compound & case & functional & remark & result \\
\hline
the gas-phase addition WO2Cl2 + SiH3N(CH3)2 → WO(N(CH3)2)(SiH3O)Cl2 & - & PBE0-D3(BJ)//ωB97X-D3(BJ) & not checked against measurements & enthalpy of the singlet transition state relative to the separated reactants at 298 K -18.5 kJ/mol \\
homogeneous gas-phase protolytic reaction between GeH$_3$NH$_2$ and NH$_3$ producing GeH$_2$(NH$_2$)$_2$ and H$_2$ & - & r2SCAN-D4//ωB97X-D3(BJ) & the same calculation in ωB97M-V missed its lab check on activation energies & enthalpy of the singlet transition state relative to the separated reactants at 298 K 162.0 kJ/mol \\
gas-phase protolysis SiH3N(CH3)2 + CH3C(O)OH → SiH2(N(CH3)2)(OC(CH3)(O)) + H2 & - & CCSD(T)//ωB97X-D3(BJ) & the same calculation in ωB97M-V missed its lab check on activation energies & enthalpy of the singlet transition state relative to the separated reactants at 298 K 77.1 kJ/mol \\
reaction of PtCl2(CO)2 with HBr to form PtBrCl(CO)2 and HCl in the gas phase & - & r2SCAN-D4//ωB97X-D3(BJ) & the same calculation in ωB97M-V missed its lab check on activation energies & enthalpy of the singlet transition state relative to the separated reactants at 298 K 39.0 kJ/mol \\
protolysis of Rh(C4H6)Cp with CH$_3$CH$_2$OH in the gas phase, yielding Rh(CH$_2$CHCHCH$_2$)(CH$_3$CH$_2$O) + CpH & - & PW6B95-D3(BJ)//ωB97X-D3(BJ) & the same calculation in ωB97M-V missed its lab check on activation energies; the saddle lies below the separated products & enthalpy of the singlet transition state relative to the separated reactants at 298 K 140.2 kJ/mol \\
reaction of W(OH)2Br3 with H2O to form W(OH)3Br2 and HBr in the gas phase & - & r2SCAN-D4//ωB97X-D3(BJ) & the same calculation in ωB97M-V missed its lab check on activation energies; the saddle lies below the separated products; strong spin-orbit coupling is left out & enthalpy barrier at 298 K with respect to the free reactants on the doublet potential energy surface -0.8 kJ/mol \\
ligand redistribution TaH$_2$I$_3$(g) + AlH$_3$(g) → TaH$_3$I$_2$(g) + AlH$_2$I(g) & - & PBE0-D3(BJ)//ωB97X-D3(BJ) & not checked against measurements; the saddle lies below the separated products & enthalpy of the singlet transition state relative to the separated reactants at 298 K -126.3 kJ/mol \\
homogeneous gas-phase protolytic reaction between SiBr$_4$ and CH$_3$CH(CH$_3$)OH producing SiBr$_3$OCH(CH$_3$)$_2$ and HBr & - & PW6B95-D3(BJ)//ωB97X-D3(BJ) & the same calculation in ωB97M-V missed its lab check on activation energies; part of the path wasn't followed, so the barrier may be higher & enthalpy of the singlet transition state relative to the separated reactants at 298 K 45.4 kJ/mol \\
the gas-phase protolysis Ti(CH3)Cl3 + CH3OH → Ti(CH3O)(CH3)Cl2 + HCl & - & PBE0-D3(BJ)//ωB97X-D3(BJ) & the same calculation in ωB97M-V missed its lab check on activation energies & enthalpy of the singlet transition state relative to the separated reactants at 298 K 11.7 kJ/mol \\
homogeneous gas-phase protolytic reaction between Al(CH$_3$)I$_2$ and HI producing AlI$_3$ and CH$_4$ & - & CCSD(T)//ωB97X-D3(BJ) & the same calculation in ωB97M-V missed its lab check on activation energies; its basis overbinds saddles with such heavy atoms, so the barrier is probably too low & enthalpy of the singlet transition state relative to the separated reactants at 298 K 23.3 kJ/mol \\
ligand redistribution AlH$_2$(C$_2$H$_5$)(g) + SiH$_4$(g) → AlH$_3$(g) + SiH$_3$CH$_2$CH$_3$(g) & - & r2SCAN-D4//ωB97X-D3(BJ) & not checked against measurements & enthalpy of the singlet transition state relative to the separated reactants at 298 K 70.1 kJ/mol \\
gas-phase insertion SiH(N(CH3)2)3 + SiCl2 → CH3N(CH3)Si(N(CH3)2)(SiHCl2)N(CH3)CH3 & - & ωB97M-V//ωB97X-D3(BJ) & this method missed its lab check on activation energies & enthalpy of the singlet transition state relative to the separated reactants at 298 K 36.0 kJ/mol \\
the gas-phase ligand exchange TaCl5 + GeH4 → TaHCl4 + GeH3Cl & - & r2SCAN-D4//ωB97X-D3(BJ) & not checked against measurements & enthalpy of the singlet transition state relative to the separated reactants at 298 K 90.3 kJ/mol \\
homogeneous gas-phase protolytic reaction between B(CH$_3$)(NH$_2$)$_2$ and NH$_3$ producing B(NH$_2$)$_3$ and CH$_4$ & - & PBE0-D3(BJ)//ωB97X-D3(BJ) & the same calculation in ωB97M-V missed its lab check on activation energies & enthalpy of the singlet transition state relative to the separated reactants at 298 K 190.7 kJ/mol \\
homogeneous gas-phase protolytic reaction between SiH$_2$I$_2$ and HBr producing SiH$_2$BrI and HI & - & ωB97M-V//ωB97X-D3(BJ) & this method missed its lab check on activation energies & enthalpy of the singlet transition state relative to the separated reactants at 298 K 144.8 kJ/mol \\
homogeneous gas-phase protolytic reaction between NbF$_2$I$_3$ and HI producing NbFI$_4$ and HF & - & PW6B95-D3(BJ)//ωB97X-D3(BJ) & the same calculation in ωB97M-V missed its lab check on activation energies & enthalpy of the singlet transition state relative to the separated reactants at 298 K 46.4 kJ/mol \\
ligand redistribution Si(OCH$_3$)$_4$(g) + Zn(C$_2$H$_5$)$_2$(g) → Si(CH$_2$CH$_3$)(OCH$_3$)$_3$(g) + Zn(C$_2$H$_5$)(CH$_3$O)(g) & - & ωB97M-V//ωB97X-D3(BJ) & not checked against measurements & enthalpy of the singlet transition state relative to the separated reactants at 298 K 67.5 kJ/mol \\
the gas-phase protolysis SiHF(CH3)2 + HF → SiHF2CH3 + CH4 & - & PW6B95-D3(BJ)//ωB97X-D3(BJ) & the same calculation in ωB97M-V missed its lab check on activation energies & enthalpy of the singlet transition state relative to the separated reactants at 298 K 117.6 kJ/mol \\
gas-phase ligand exchange Co(tmeda)Cl2 + SiH2I2 → Co(tmeda)ClI + SiH2ClI & tmeda: tetramethylethylenediamine & PW6B95-D3(BJ)//ωB97X-D3(BJ) & not checked against measurements & Δ‡H at 298 K (quartet path, vs. separated reactants) 31.7 kJ/mol \\
gas-phase abstraction MoH2(EtCp)2 + CH3 → MoH2(cyclo[C(CH2CH2)CHCHCHCH])(EtCp) + CH4 & - & r2SCAN-D4//ωB97X-D3(BJ) & the same calculation in ωB97M-V missed its lab check on activation energies & enthalpy barrier at 298 K with respect to the free reactants on the doublet potential energy surface 42.8 kJ/mol \\
the gas-phase ligand exchange SiHCl3 + BBr3 → SiBrCl3 + BHBr2 & - & PBE0-D3(BJ)//ωB97X-D3(BJ) & not checked against measurements & enthalpy of the singlet transition state relative to the separated reactants at 298 K 88.1 kJ/mol \\
the gas-phase protolysis InCp + HCl → InCl + CpH & - & r2SCAN-D4//ωB97X-D3(BJ) & the same calculation in ωB97M-V missed its lab check on activation energies & enthalpy of the singlet transition state relative to the separated reactants at 298 K 18.4 kJ/mol \\
the gas-phase ligand exchange BCl3 + Si(CH3)3(N(CH3)2) → BCl2N(CH3)2 + SiCl(CH3)3 & - & ωB97M-V//ωB97X-D3(BJ) & not checked against measurements & enthalpy of the singlet transition state relative to the separated reactants at 298 K -4.6 kJ/mol \\
the gas-phase oxidative addition Rh(acac)(CO) + H2S → RhH(acac)(SH)(CO) & acac: acetylacetonate & r2SCAN-D4//ωB97X-D3(BJ) & the same calculation in ωB97M-V missed its lab check on activation energies & enthalpy of the singlet transition state relative to the separated reactants at 298 K -132.6 kJ/mol \\